RPBE//r²SCAN+rVV10 predicts that the removal of one surface atom as Ag(g) on Ag(111) slab, initially bare, with Cl surface coverage of 20.8 atoms per square nanometre (periodic surface cell, 0.86 nm² in area) (remark: not checked against measurements; a rebuilt layer, which a real surface needn't reach; an upper bound) has a minimum removal energy over the sites sampled, any ligands coming from the surface of 2.20 eV.

transition-state theory on r²SCAN+rVV10 predicts that Mo(CO)6 adsorbed on a full inhibitor layer of bis(dimethylamino)dimethylsilane (bound by SiMe2(NMe2)2 + H* → SiC4H12N* + C2H7N; 1.8 per nm²) on amorphous Al$_{2}$O$_{3}$ with 7.2 OH/nm² (1.11 nm² of surface per supercell) (remark: not checked against measurements; one patch of a glass that a learned potential made; the slab has a lower form; with estimated vibrations) has an Arrhenius activation energy for molecular desorption (250 °C) of 0.42 eV, a log10 of the pre-exponential factor for molecular desorption in s⁻¹ at 250 °C of 16.4, a log10[k$_{des}$,mol (s⁻¹)] at 150 °C of 11.4, a log10[k$_{des}$,mol (s⁻¹)] at 250 °C of 12.3 and a log10[k$_{des}$,mol (s⁻¹)] at 350 °C of 13.0.